Formula  Space group  Case  Functional  Computed band-gap energy [eV]  observed
NbVP2  Imm2, #44  (001)-plane biaxial strain: -4.5%  DFT-LDA  0.00  -
InGa2P3  Imm2, #44  (001)-plane biaxial strain: -2%  HSE06@PBE  2.01  -
Mo4S5Se3  Cm, #8  -  PBE+D3(BJ)  0.70  -
Ga4Se3S  P3m1  -  GW (G0W0 from PBE)  2.08  -
Li2TaNbO6  R3  +0.75% biaxial strain in the (0001) plane  HSE06@PBE  5.42  -
Hf3ZrO8  P1, #1  P1-ordered, unlike-pair fraction 41%  DFT (PBEsol)  3.82  -
BST 50/50  R3m, #160  -  HSEsol  3.51  Ba0.5Sr0.5TiO3 (alloy, Pm-3m): optical gap = 3.05 eV (film, spin-coated at 5500 rpm on Si, annealed at 850 C, Tauc plot from reflectance)
2H-AgGaO2  P63/mmc  -3.6% biaxial strain in the (0001) plane  GW (G0W0 from PBE)  1.61  unstrained AgGaO2 (β, cristobalite type): band gap = 2.18 eV